DFT results

rhombohedral HgZn₄S₅ in R3m, rhombohedral
functional: HSE
remark: or more
HSE06-calculated hole mass mh along the highest-mass direction: 50 m_e

BaCdAsF in P4/nmm
functional: HSE
remark: or more
HSE06-calculated hole mass mh along the highest-mass direction: 50 m_e